Computed values

| Compound | Case | Method | Remark | Result |
|---|---|---|---|---|
| vacant Si site near the SiO2/Si(001) interface (structural model 3) | 4.9 Å into Si from interface 1, 4-fold Si-coordinated site | HSE | one site in one model; one charge is only metastable; this method missed its lab check | vertical (Franck–Condon) transition level from charge state +2 to +1, above EV of Si -0.08 eV; E_relax after vertical transition (+2 → +1) 0.16 eV; vertical (Franck–Condon) transition level from charge state +1 to +2, above EV of Si -0.29 eV; E_relax after vertical transition (+1 → +2) 0.05 eV; mass-weighted displacement ΔQ between charge states +2 and +1 1.8 amu^½ Å |
| interstitial H near the interfaces of the HfO2/SiO2/Si(110) structure | 1.2 Å into the Si from interface 1, the upper (110) face of Si against SiO2, bonded to 1 O at charge +1, bonded to 1 Si at charge -1 | HSE | one site in one model; a metastable level; its depth differs with its charge; this method missed its lab check; includes rebonding | vertical (Franck–Condon) transition level from charge state 0 to +1, above EV of Si 0.53 eV; E_relax after vertical transition (0 → +1) 0.39 eV; mass-weighted displacement ΔQ between charge states +1 and 0 7.0 amu^½ Å |
| Hf on Si's site near the interface of HfO2 on Si(001) | 1.3 Å into the Si from interface 2, the lower (001) face of Si against HfO2, at a site bonded to 4 Si | HSE | one site in one model; a metastable level; includes a wider rearrangement of the stack | vertical (Franck–Condon) transition level from charge state -1 to -2, above EV of Si 1.37 eV; E_relax after vertical transition (-1 → -2) 0.31 eV; vertical (Franck–Condon) transition level from charge state -2 to -1, above EV of Si 0.64 eV; E_relax after vertical transition (-2 → -1) 0.41 eV; mass-weighted displacement ΔQ between charge states -1 and -2 5.5 amu^½ Å |
| interstitial H near the interface of Si3N4 on Si(111) | 0.9 Å into the amorphous Si3N4 from interface 1, bonded to 1 N at charge +1, bonded to 1 N at charge -1 | HSE | one site in one model; one charge is only metastable; the H stays a proton, with its electrons on the stack's own atoms; this method missed its lab check; includes rebonding | vertical (Franck–Condon) transition level from charge state 0 to +1, above EV of Si 0.18 eV; E_relax after vertical transition (0 → +1) 1.71 eV; mass-weighted displacement ΔQ between charge states +1 and 0 11.1 amu^½ Å |
| interstitial K atom near the interface of a Si4O5N2 layer on Si(001) | 0.3 Å into the Si from interface 2, bonded to 1 H + 2 N + 6 O at charge +1, bonded to 1 H + 2 N + 2 O + 2 Si at charge -1 | HSE | one site in one model; a metastable level; includes a wider rearrangement of the stack; this method missed its lab check; includes rebonding | vertical (Franck–Condon) transition level from charge state -1 to 0, above EV of Si 0.94 eV; E_relax after vertical transition (-1 → 0) 0.15 eV; mass-weighted displacement ΔQ between charge states 0 and -1 3.1 amu^½ Å |